a Si dangling bond (backed by three Si) near the interface of HfO2 on Si(001), 0.6 Å into the Si from interface 1, the upper (001) face of Si against HfO2, total charge 0, reaction: Si-H → bare Si + H in a nearby bond by HISS (remark: one path at one site in one model; the same calculation in HSE06 missed its lab check) → forward activation energy 2.67 eV
DB_Si (Ge2Si back-bond configuration) near the Si0.75Ge0.25(001)/SiO2/HfO2 interface (Si0.75Ge0.25 at the in-plane lattice constant of Si), 0.6 Å into the Si0.75Ge0.25 from interface 4, the lower (001) face of Si0.75Ge0.25 against SiO2, total charge 0, reaction: Si-H + HF → Si-F + H2 by RPBE (remark: one path at one site in one model; not checked against measurements) → forward activation energy 1.47 eV
SiO2 on Si0.5Ge0.5(001) with the in-plane lattice parameter of the Si0.5Ge0.5 fixed to that of Si, Si dangling bond (backed by two Si and one Ge, a model of the Pb1 centre) near the interface, 1.0 Å into the Si0.5Ge0.5 from interface 1, total charge +1, reaction: Si-H + H in a bond of the channel → bare Si + H2 by DFT (r2SCAN) (remark: one path at one site in one model; the reactants have a lower arrangement; the same calculation in HSE06 missed its lab check) → forward activation energy 0.68 eV
a Ga dangling bond (backed by three N) near the interface of Si3N4 on the polar faces of Al0.25Ga0.75N, 0.6 Å into the Al0.25Ga0.75N from interface 1, the metal face, (0001), of Al0.25Ga0.75N against Si3N4, total charge 0, reaction: Ga-H + H′2 → Ga-H′ + HH′ by r2SCAN+rVV10 (remark: one path at one site in one model; the bonds that change differ from those named; not checked against measurements) → forward activation energy 0.97 eV, reverse barrier 0.97 eV, energy of reaction (final minus initial state) 0.00 eV
Si dangling bond with mixed back-bonding (two C, one N) near nitrided-SiO2-covered 4H-SiC(11-20), 0.6 Å into the 4H-SiC from interface 2, total charge 0, reaction: Si-H + H′2 → Si-H′ + HH′ by RPBE (remark: one path at one site in one model; the same calculation in HSE06 missed its lab check) → forward activation energy 1.94 eV, reverse barrier 2.60 eV, energy of reaction (final minus initial state) -0.66 eV
near-interfacial oxygen vacancy in the Al2O3/Ge(001) system, 0.4 Å into the amorphous Al2O3 from interface 1, the upper (001) face of Ge against Al2O3, total charge +1, reaction: H in the O vacancy → the vacancy + H on a nearby anion by DFT (r2SCAN) (remark: one path at one site in one model; an end point may not be fully relaxed; may include a change elsewhere in the stack; not checked against measurements) → forward activation energy 2.08 eV
an O vacancy near the interface of SiO2 on the polar faces of GaN, 1.2 Å into the amorphous SiO2 from interface 1, the Ga face, (0001), of GaN against SiO2, total charge +1, reaction: H in the O vacancy → the vacancy + H on a nearby anion by DFT (r2SCAN) (remark: one path at one site in one model; not checked against measurements) → forward activation energy 2.41 eV
near-interfacial nitrogen vacancy in the Si3N4/Si(001) system, 2.1 Å into the amorphous Si3N4 from interface 1, total charge +2, reaction: H in the N vacancy → the vacancy + H on a nearby anion by HISS (remark: one path at one site in one model; more than one step, with one saddle converged; not checked against measurements) → forward activation energy 2.07 eV